Computed values

Compound & System & Theory & P–C separation at the saddle point for the bond that breaks [Å] & Minimum possible magnitude of the transition state's imaginary frequency [cm-1] \\
\hline
clean Ru(0001) & reaction C8H18O3P* → C8H17* + HO3P* at a full inhibitor layer of octylphosphonic acid (bound by OctPO3H2 → PC8H18O3* + ½ H2; 5.7 per nm²), surface cell area 1.57 nm² & r2SCAN+rVV10 & 2.54 & 815 \\